Q: What does RPBE on r2SCAN geometries give for amorphous Ru50Ta50 with one Ta atom replaced by B (mean over sites) (remark: not checked against measurements; a learned potential made the glass; only 2 sites gave a value)?
A: The ΔE_sub, reference: bulk B, bulk Ta is 1.09 eV.

Task: estimate the r2SCAN+rVV10 on rescaled rev-vdW-DF2 geometries result for substitutional Si at a site 2.2 Å below the Ir(111) surface (remark: the same calculation in rev-vdW-DF2 missed its lab check on pure metals).
Answer: E_f(Si_Ir) with respect to solid Si and Ir -0.81 eV and segregation energy relative to the equivalent site 4.4 Å below the surface (negative if this site is favored) -0.51 eV